r²SCAN+D3(BJ) run on Sn2TaS3Se3 in P3m1 finished: DOS near EF (about ±0.4 eV) = 0.232 states/eV per atom
SOGGA run on ordered W0.5Mo0.5Pt in P4/mmm, neutral Pt monovacancy, 32-site supercell (remark: doubtful: the average over energy may be far from the value at the Fermi level itself, and can even change the other way) finished: DOS near EF (about ±0.4 eV) = 0.759 states/eV per atom
HSE06 run on PdTi2Si2 in C2/m finished: DOS near EF (about ±0.4 eV) = 0.434 states/eV per atom
PBEsol run on Ag4Sc3Ge2 in P31m, neutral Ge monovacancy, 27-site supercell finished: DOS near EF (about ±0.4 eV) = 0.546 states/eV per atom